DFT results

| Compound | System | Method | Remark | Result |
|---|---|---|---|---|
| amorphous oxide of In and Zn in the atomic ratio 5:1 | O atom (bonded to 4 In; 2.44 Å from the defect) at an O vacancy holding one H (charge +1; as H on metal; the missing O was bonded to 4 In; nearest metals In at 2.0 Å, In at 2.4 Å, In at 2.5 Å, In at 2.7 Å and Zn at 3.1 Å) | LAK on r2SCAN geometries | such values missed their lab check; a learned potential made the glass | nuclear quadrupole coupling constant C_Q of ¹⁷O 2.22 MHz |
| amorphous In-Ga oxide (In:Ga = 1:5) | O atom (bonded to 1 In and 2 Ga; 3.03 Å from the defect) at an O vacancy holding one H (charge +1; as H on metal; the missing O was bonded to 1 In and 2 Ga; nearest metals Ga at 1.8 Å, In at 2.3 Å, Ga at 3.0 Å, Ga at 3.6 Å and Ga at 3.7 Å) | DFT-r2SCAN | such values missed their lab check; a learned potential made the glass; includes a lasting rearrangement of the glass | nuclear quadrupole coupling constant C_Q of ¹⁷O 3.72 MHz; quadrupolar asymmetry 0.45 |
| a-InGaZnO (In:Ga:Zn = 1:1:2) | O atom (bonded to 1 In, 1 Ga and 2 Zn; 3.87 Å from the defect) at interstitial H (charge +1; as a hydroxyl; nearest metals Zn at 2.4 Å, Zn at 2.6 Å, Ga at 2.6 Å, In at 2.8 Å and Ga at 2.8 Å) | DFT-r2SCAN | such values missed their lab check; a learned potential made the glass | nuclear quadrupole coupling constant C_Q of ¹⁷O 3.34 MHz; quadrupolar asymmetry 0.43 |
| a-InGaZnO$_{4}$ | O atom (bonded to 1 In, 2 Ga and 1 Zn; 2.58 Å from the defect) at an O vacancy with one H 2.6 Å away (charge -1; as H on metal; the missing O was bonded to 1 In, 1 Ga and 1 Zn; the metals nearest to the vacant site are In at 1.5 Å, Ga at 1.6 Å, Ga at 2.6 Å, Ga at 3.5 Å and Ga at 3.6 Å) | DFT-r2SCAN | such values missed their lab check; a learned potential made the glass; the structure isn't a minimum in HSE06; metals trap two of the electrons, and in HSE06 such forms are almost never as stable as charge +1 | nuclear quadrupole coupling constant C_Q of ¹⁷O 2.75 MHz; quadrupolar asymmetry 0.52 |
| amorphous In-Ga oxide (In:Ga = 2:1) | O atom (bonded to 4 In; 3.41 Å from the defect) at an O vacancy (charge +2; the missing O was bonded to 2 In and 1 Ga; nearest metals In at 2.0 Å, In at 2.1 Å, Ga at 2.4 Å, In at 2.9 Å and Ga at 3.4 Å) | HSE06 on r2SCAN geometries | such values missed their lab check; a learned potential made the glass; includes a lasting rearrangement of the glass | nuclear quadrupole coupling constant C_Q of ¹⁷O -3.40 MHz |
| amorphous oxide of Ga and Zn in the atomic ratio 5:1 | O atom (bonded to 2 Ga and 1 Zn; 2.85 Å from the defect) at an O vacancy (charge +2; the missing O was bonded to 3 Ga; nearest metals Ga at 1.9 Å, Ga at 2.6 Å, Ga at 2.8 Å, Ga at 3.0 Å and Ga at 3.0 Å) | LAK on r2SCAN geometries | such values missed their lab check; a learned potential made the glass; includes a lasting rearrangement of the glass | nuclear quadrupole coupling constant C_Q of ¹⁷O 5.41 MHz |
| a-InGaZnO (In:Ga:Zn = 10:1:1) | O atom (bonded to 1 In and 2 Ga; 2.76 Å from the defect) at an O vacancy holding two H (charge +2; as one H on metal and a hydroxyl; the missing O was bonded to 2 Ga and 1 Zn; nearest metals Ga at 1.8 Å, Zn at 1.9 Å, Ga at 2.8 Å, Ga at 3.2 Å and In at 3.5 Å) | DFT-r2SCAN | such values missed their lab check; a learned potential made the glass | nuclear quadrupole coupling constant C_Q of ¹⁷O 6.42 MHz; quadrupolar asymmetry 0.07 |
| amorphous In-Ga-Zn oxide (In:Ga:Zn = 1:4:1) | O atom (bonded to 1 In, 2 Ga and 1 Zn; 3.45 Å from the defect) at interstitial H (charge +1; as a hydroxyl; nearest metals Ga at 2.4 Å, In at 2.7 Å, Ga at 3.0 Å, Zn at 3.1 Å and Ga at 3.4 Å) | LAK on r2SCAN geometries | such values missed their lab check; a learned potential made the glass; the sign means little, as η is near 1 | nuclear quadrupole coupling constant C_Q of ¹⁷O 1.97 MHz |
| amorphous In-Ga-Zn oxide (In:Ga:Zn = 3:1:2) | O atom (bonded to 2 In, 1 Ga and 1 Zn; 3.45 Å from the defect) at interstitial H (charge +1; as a hydroxyl; nearest metals In at 2.5 Å, Ga at 2.5 Å, In at 2.6 Å, In at 2.7 Å and Zn at 2.8 Å) | LAK on r2SCAN geometries | such values missed their lab check; a learned potential made the glass | nuclear quadrupole coupling constant C_Q of ¹⁷O -2.63 MHz |
| amorphous oxide of In and Ga in the atomic ratio 1:2 | O atom (bonded to 1 In and 2 Ga; 3.30 Å from the defect) at an O vacancy holding one H (charge +1; as H on metal; the missing O was bonded to 3 Ga; nearest metals Ga at 1.9 Å, Ga at 1.9 Å, Ga at 2.6 Å, In at 3.2 Å and Ga at 3.3 Å) | HSE06 on r2SCAN geometries | such values missed their lab check; a learned potential made the glass | nuclear quadrupole coupling constant C_Q of ¹⁷O 5.49 MHz |
| a-InGaZnO (In:Ga:Zn = 4:1:1) | O atom (bonded to 4 In at 2.19 to 2.28 Å), defect-free, quenched sample 5 | r2SCAN with semicore states | such values missed their lab check; a learned potential made the glass; the sign means little, as η is near 1 | nuclear quadrupole coupling constant C_Q of ¹⁷O 2.17 MHz |
| a-Ga$_{2}$O$_{3}$ | O atom (bonded to 3 Ga; 2.69 Å from the defect) at an O vacancy holding two H (charge 0; as two H on metals; the missing O was bonded to 3 Ga; nearest metals Ga at 1.6 Å, Ga at 2.0 Å, Ga at 2.1 Å, Ga at 3.0 Å and Ga at 3.6 Å) | DFT-r2SCAN | such values missed their lab check; a learned potential made the glass | nuclear quadrupole coupling constant C_Q of ¹⁷O 4.71 MHz; quadrupolar asymmetry 0.40 |
| amorphous oxide of In and Zn in the atomic ratio 1:1 | O atom (bonded to 1 In and 2 Zn; to 2 In and 2 Zn without the defect; 2.90 Å from the defect) at an O vacancy (charge 0; the missing O was bonded to 1 In and 2 Zn; nearest metals In at 1.2 Å, Zn at 1.8 Å, Zn at 1.8 Å, In at 3.4 Å and Zn at 3.5 Å) | DFT-r2SCAN | such values missed their lab check; a learned potential made the glass | nuclear quadrupole coupling constant C_Q of ¹⁷O 3.59 MHz; quadrupolar asymmetry 0.45 |
| amorphous Ga-Zn oxide (Ga:Zn = 1:2) | O atom (bonded to 1 Ga and 3 Zn; 3.04 Å from the defect) at interstitial H (charge -1; as H on metal; nearest metals Zn at 1.7 Å, Zn at 1.8 Å, Zn at 2.7 Å, Zn at 3.0 Å and Zn at 3.3 Å) | HSE06 on r2SCAN geometries | such values missed their lab check; a learned potential made the glass; usually not the lowest form at this charge; includes a lasting rearrangement of the glass; the sign means little, as η is near 1 | nuclear quadrupole coupling constant C_Q of ¹⁷O 3.49 MHz |
| a-InGaZnO (In:Ga:Zn = 5:1:3) | O atom (bonded to 2 In and 2 Zn; 3.23 Å from the defect) at interstitial H (charge -1; as H on metal; nearest metals In at 1.8 Å, In at 1.9 Å, Zn at 2.7 Å, Zn at 3.4 Å and In at 3.4 Å) | DFT-r2SCAN | such values missed their lab check; a learned potential made the glass; usually not the lowest form at this charge; includes a lasting rearrangement of the glass; the sign means little, as η is near 1 | nuclear quadrupole coupling constant C_Q of ¹⁷O -2.28 MHz; quadrupolar asymmetry 0.98 |
| a-InGaZnO (In:Ga:Zn = 1:2:1) | O atom (bonded to 1 In and 2 Ga; 2.74 Å from the defect) at an O vacancy with one H 2.3 Å away (charge -1; as H on metal; the missing O was bonded to 1 In, 2 Ga and 1 Zn; the metals nearest to the vacant site are Ga at 1.6 Å, In at 1.7 Å, Ga at 2.5 Å, Zn at 2.6 Å and In at 3.7 Å) | HSE06 on r2SCAN geometries | such values missed their lab check; a learned potential made the glass; metals trap two of the electrons, and in HSE06 such forms are almost never as stable as charge +1 | nuclear quadrupole coupling constant C_Q of ¹⁷O 5.19 MHz |